| Formula | Symmetry | Case | Method | Remark | Result |
|---|---|---|---|---|---|
| Ta2Fe3Ga | P63/mmc | Pb substituting for Ga, 1 in 6 | HSE06 | - | D(E) averaged from about 0.4 eV below to about 0.4 eV above EF 0.683 states/eV per atom; spin polarization around the Fermi energy 9.52 %; total spin magnetic moment of the cell 43.99 Bohr magnetons; largest atomic spin magnetic moment 2.937 Bohr magnetons |
| InAu | #11 | neutral vacancy on the indium sublattice, periodic cell with 24 atoms | PBEsol | doubtful: it relaxed to a cell whose proportions differ from the given one's by over 8% | D(E) averaged from about 0.4 eV below to about 0.4 eV above EF 0.327 states/eV per atom |
| Sr3TiFe2O9 | P-3m1 | - | optB88-vdW | - | D(E) averaged from about 0.4 eV below to about 0.4 eV above EF 0.263 states/eV per atom; spin polarization around the Fermi energy -16.37 %; largest atomic spin magnetic moment 2.747 Bohr magnetons |
| Sc4AsS3 | #139 | - | optB88-vdW | - | D(E) averaged from about 0.4 eV below to about 0.4 eV above EF 0.498 states/eV per atom |
| AlAuAg | #42 | - | WC | - | D(E) averaged from about 0.4 eV below to about 0.4 eV above EF 0.240 states/eV per atom |
| Pt7Nb | #12 | neutral niobium-on-platinum antisite (next to 3 Nb and 9 Pt), periodic cell with 32 atoms | PBEsol | - | D(E) averaged from about 0.4 eV below to about 0.4 eV above EF 0.738 states/eV per atom |
| AlGaCuTa | #47 | neutral vacancy on the tantalum sublattice, periodic cell with 32 atoms | r²SCAN | - | D(E) averaged from about 0.4 eV below to about 0.4 eV above EF 0.268 states/eV per atom |
| CuY8Se7 | #139 | substitutional sulfur impurity at the selenium site (site 2 of 2), 1/14 substitution | r²SCAN | - | D(E) averaged from about 0.4 eV below to about 0.4 eV above EF 0.427 states/eV per atom |
| W4TaN5 | #8 | substitutional molybdenum impurity at the tungsten site (site 1 of 2), 1/12 substitution | PBEsol | - | D(E) averaged from about 0.4 eV below to about 0.4 eV above EF 0.450 states/eV per atom |
| EuGe2-type BaSi2 | - | substitutional tungsten impurity at the barium site, 1/9 substitution | vdW-DF2 | - | D(E) averaged from about 0.4 eV below to about 0.4 eV above EF 0.435 states/eV per atom |
| MgCe | Pm-3m | neutral Mg-on-Ce antisite, 32-atom cell | PBEsol | doubtful | D(E) averaged from about 0.4 eV below to about 0.4 eV above EF 4.536 states/eV per atom; spin polarization around the Fermi energy 30.11 %; total spin magnetic moment of the cell 6.162 Bohr magnetons; largest atomic spin magnetic moment 0.899 Bohr magnetons |
| Al6Ni3Cu | #38 | - | HISS | - | D(E) averaged from about 0.4 eV below to about 0.4 eV above EF 0.145 states/eV per atom |
| Sc4C2SbP | #187 | neutral interstitial antimony, periodic cell with 32 atoms | LDA | - | D(E) averaged from about 0.4 eV below to about 0.4 eV above EF 0.236 states/eV per atom |
| Sn4AlAg3Sr2 | #115 | neutral silver-on-tin antisite (site 1 of 3), periodic cell with 30 atoms | HISS | - | D(E) averaged from about 0.4 eV below to about 0.4 eV above EF 0.237 states/eV per atom |
| Zn3MgBa2Si4 | #115 | substitutional strontium impurity at the barium site, 1/8 substitution | r²SCAN | - | D(E) averaged from about 0.4 eV below to about 0.4 eV above EF 0.223 states/eV per atom |
| Al3RhCa2 | #166 | substitutional tantalum impurity at the calcium site, 1/8 substitution | BEEF-vdW | - | D(E) averaged from about 0.4 eV below to about 0.4 eV above EF 0.570 states/eV per atom |